Computed values

When MgFe48Sn15 (space group Fmm2) is calculated with DFT (r2SCAN), the volume is 14 Å³/atom.
We ran PBEsol, at the ground state's structure on Y3O4Cl (space group Cmcm) and found that its estimated depth of Ce³⁺'s 5d level below the conduction band is 0.17 eV.
We ran DFT (r2SCAN) on Cs2 Ge1 Te4 (space group Pnma) and found that its shear modulus is 9 GPa and its Young's modulus is 21 GPa.
We ran DFT (r2SCAN) on the (331) facet of antifluorite rubidium(I) oxide and found that its surface energy is 0.3 J/m2.
When an isolated Ge solute atom in C2 Ta1 Ti2 (space group C2/c) is calculated with DFT (r2SCAN), the heat of solution of Ge is 1.93 eV, the heat of solution of Ge at saturation is 3.72 eV and the change of volume by one atom of Ge is 12.5 Å³.
We ran DFT (r2SCAN) on B1 P2 Ru3 Sc3 (space group P-62m) and found that its formation energy is -1.1 eV/atom.
We ran hybrid DFT (HSE06) on F11 Pa1 Sr2 (space group Ibam) and found that its calculated least direct gap is 3.85 eV.
When the (010) facet of scandium orthovanadate (space group P2/c) (on: anion) is calculated with r2SCAN+U, the adsorption energy of H on an anion is -0.72 eV.
When the (0001) surface of InTaS2 (space group P-6m2) is calculated with DFT-PBEsol, the surface energy is 0.3 J/m2.
We ran DFT (r2SCAN) on B4 Hf1 Nb1 (space group Immm) and found that its formation energy is -0.9 eV/atom.
We ran DFT (LDA) on Ge1 Hf8 Se32 Te7 (space group C2/m) and found that its bulk modulus is 36 GPa.
When Cu2MgSnTe4 (space group I-42m) is calculated with HSE06 with spin-orbit coupling where it matters, averaged at 300 K, over all directions, the mean hole mass in HSE06 is 0.48 mₑ.